Calculated properties

## monoclinic Ba3Sr3ZrO8 [C2/m, no. 12]
rSCAN results
harmonic mean of the directional hole effective masses: 0.911 mₑ

## tetragonal SrZn3Ga [I4mm, no. 107], Vac_Zn⁰ defect (4-fold site), calculated in a cell of 25 atoms
r2SCAN results
average displacement of first-nearest-neighbor atoms away from the defect site: -0.074 Å
largest host-atom relaxation distance: 0.266 Å

## tetragonal InCuFe2Se4 [I-42m, no. 121], Hg_In defect, site fraction 1/4
PBEsol results
electronic density of states near the Fermi level (within about 0.4 eV): 0.672 states/eV per atom
net spin magnetisation per cell: 0.001 μ_B
largest local spin magnetic moment μ_spin: 2.858 μ_B

## Sb2STe2 [R-3m], sheet, 2 layers
LDA results
electron effective mass m*: 0.08 mₑ

## V2Mo, (110) film, about 11 Å thick
HSE06 results
electronic density of states near the Fermi level (within about 0.2 eV): 0.751 states/eV per atom

## cubic MnZnFe4O8 [F-43m, no. 216], F_i⁰ defect, calculated in a cell of 28 atoms
r2SCAN results
electronic density of states near the Fermi level (within about 0.4 eV): 0.286 states/eV per atom
spin polarization P close to the Fermi level: -25.05 %
net spin magnetisation per cell: 47.98 μ_B
largest local spin magnetic moment μ_spin: 4.257 μ_B

## tetragonal MgAg5Zn [P4/mmm, no. 123], Ag_Mg⁰ defect, calculated in a cell of 28 atoms
LDA results
electronic density of states near the Fermi level (within about 0.4 eV): 0.308 states/eV per atom

## tetragonal ordered MgRh2Sn0.5Ge0.5 [P4/mmm, no. 123], Mg_Sn⁰ defect, 32-atom supercell, referenced to the pure elements
r2SCAN results
ΔEf: -0.50 eV

## TiIrAu, (100)-oriented film, thickness t ≈ 13 Å (ordered-cell indices), Cu substitution at the outermost Au sites
r2SCAN results
workfunction: 4.57 eV

## 3R β-CuCNS [R3m, no. 160], Ti_Cu defect, site fraction 1/16
PBEsol results
energy of substitution: 0.83 eV

## Ag2Cu3 [I4/mmm]
PET-OMAD-S (machine-learned potential) results
mean atomic volume: 13.5 Å3/atom

## triclinic W2Mo13 [P-1, no. 2], Vac_Mo⁰ defect (site 6 of 7), calculated in a cell of 30 atoms
HSE03 results
electronic density of states near the Fermi level (within about 0.4 eV): 0.519 states/eV per atom

## Sr4MoO6 [R-3c]
r2SCAN results
electronic density of states near the Fermi level (within about 0.4 eV): 0.262 states/eV per atom
spin polarization P close to the Fermi level: 99.91 %
largest local spin magnetic moment μ_spin: 1.213 μ_B

## Ag2CuAl2 [R3m], (11-20) surface, 5.7 Å film
PBEsol results
surface energy σ: 1.18 J/m2

## tetragonal Y8Al(110) surface [I4/mmm, no. 139], 14.8 Å thick film
PBEsol results
⟨dNN⟩: 3.289 Å
height difference between the highest and lowest nuclei in the film: 11.93 Å
shortest interatomic contact: 3.212 Å

## monoclinic Ba2Ir2BGe2 [C2/m, no. 12], Ge_B⁰ defect, calculated in a cell of 28 atoms
HSE06 results
electronic density of states near the Fermi level (within about 0.4 eV): 0.332 states/eV per atom

## W5Mo [C2/m], (100) surface, 4.7 Å film
r2SCAN results
workfunction: 4.15 eV

## monoclinic La5Ag4(010) surface [C2/m, no. 12], 4.0 Å thick film
HSE06 results
remark: doubtful: it includes the strain energy of another functional's geometry
surface energy σ: 0.82 J/m2

## tetragonal Y2Ni3ZnGa4 [P-4m2, no. 115]
HSE06 results
electronic density of states near the Fermi level (within about 0.4 eV): 0.473 states/eV per atom

## orthorhombic HfB(001) surface [Cmcm, no. 63], 6.4 Å thick film
r2SCAN results
workfunction: 3.25 eV

## ScZn2Ga2 [I4/mmm], (100) surface, 3.9 Å film
HISS results
calculated band gap Eg: 0.00 eV

## monoclinic Lu2Si2O7 [P21/m, no. 11], N_O defect (site 5 of 5), site fraction 1/28
r2SCAN results
energy of substitution: 5.44 eV

## tetragonal ScAg8 [I4/mmm, no. 139], Sc_i⁰ defect, calculated in a cell of 27 atoms
OFR2 results
electronic density of states near the Fermi level (within about 0.4 eV): 0.503 states/eV per atom

## monoclinic AlSb(010) surface [Cm, no. 8], 6.4 Å thick film
PET-MAD-S 1.6 (machine-learned potential) results
surface energy σ: 0.27 J/m2

## hexagonal Hf5Si3 [P63/mcm, no. 193], Ru_Si defect, site fraction 1/12
optB86b-vdW results
electronic density of states near the Fermi level (within about 0.4 eV): 0.602 states/eV per atom

## monoclinic Ta4V4GaGe3 [P2/m, no. 10]
PET-OMat-S (machine-learned potential) results
mean atomic volume: 15.3 Å3/atom

## rhombohedral ordered Ga0.125Al0.875As0.5Sb0.5 [R3m, no. 160], Ga_Sb⁰ defect (site 1 of 4), 48-atom supercell, referenced to the pure elements
r2SCAN results
remark: doubtful: it includes the strain energy of another functional's geometry
ΔEf: 1.87 eV

## tetragonal TiNi2Cu [P4/mmm, no. 123]
AM05 results
electronic density of states near the Fermi level (within about 0.4 eV): 0.543 states/eV per atom

## trigonal MgLa3Al2(10-10) surface [P-3m1, no. 164], 9.3 Å thick film
PBEsol results
electronic density of states near the Fermi level (within about 0.2 eV): 0.779 states/eV per atom

## Sr2ScNbO6 [P21/c], (010) surface, 8.5 Å film
r2SCAN results
CBM depth below vacuum: 2.83 eV

## cubic HfNi4Au [F-43m, no. 216]
HSE06 results
electronic density of states near the Fermi level (within about 0.4 eV): 0.432 states/eV per atom

## NiCu2Al2, (0001)-oriented film, thickness t ≈ 10 Å (ordered-cell indices), Mg substitution at the outermost Al sites
HSE06 results
magnetic moment: 0.19 μB per atom